Calculations on Fe₃Co (Cmmm, #65) with DFT (PBE) yield a ΔE_f of -0.01 eV per atom. With DFT (PBE), we obtain for ZnO (zinc(II) oxide) a ΔE_f of -1.42 eV per atom. Experimentally, ZnO (P63mc) has a formation enthalpy of -348.28 kJ/mol (298.15 K). With PET-OMAD-S+D3(BJ) (machine-learned potential), we obtain for chalcopyrite ZnGeAs2 (I-42d) a ΔE_f of -0.07 eV per atom. Measurements on it find a formation enthalpy of -73.2 kJ/mol. Calculations on Al₅In₃Ga₄As₁₂ (P1, #1) with DFT (PBE) yield a ΔE_f of -0.36 eV per atom. With DFT (PBEsol), we obtain for Mg₂CdZnO₄ (P4/mmm, #123) a ΔE_f of -1.89 eV per atom. With DFT (r2SCAN), we obtain for Cu₃TaSe₄ (copper tantalum selenide) (P4̄3m, #215) (remark: doubtful: it includes the strain energy of another functional's geometry) a ΔE_f of -0.60 eV per atom. Calculations on HgZnTe2 (R3m) with DFT (PBEsol) yield a ΔE_f of -0.27 eV per atom. Calculations on WMo₃Te₄SSe₃ (Pm, #6) with LAK (remark: doubtful: it includes the strain energy of another functional's geometry) yield a ΔE_f of -0.41 eV per atom. With DFT (PBEsol), we obtain for FeCu₄Al₅ (C2/m, #12) a ΔE_f of -0.22 eV per atom. Calculations on Ta2NbSb (Ama2) with DFT (PBE) yield a ΔE_f of -0.16 eV per atom. With r2SCAN+rVV10, we obtain for SnCSi6 (R3m) (remark: doubtful: it includes the strain energy of another functional's geometry) a ΔE_f of 0.28 eV per atom. With DFT (r2SCAN), we obtain for Ta₅NbAs₂P₄ (Cm, #8) (remark: doubtful: it includes the strain energy of another functional's geometry) a ΔE_f of -0.89 eV per atom. With MACE-MPA-0 (machine-learned potential), we obtain for TiNbN2 (P-6m2) a ΔE_f of -1.43 eV per atom. With PET-OMat-S (machine-learned potential), we obtain for ordered Hf₀.₁₂₅Zr₀.₈₇₅Si (C2, #5) a ΔE_f of -0.92 eV per atom. With TPSS, we obtain for ordered W₀.₅Mo₀.₅S₂ (C2/m, #12) (remark: doubtful: it includes the strain energy of another functional's geometry) a ΔE_f of -0.82 eV per atom. With PET-OMAD-S+D3(BJ) (machine-learned potential), we obtain for ordered Mg₀.₅Zn₀.₅Br₂ (C2/m, #12) a ΔE_f of -1.41 eV per atom.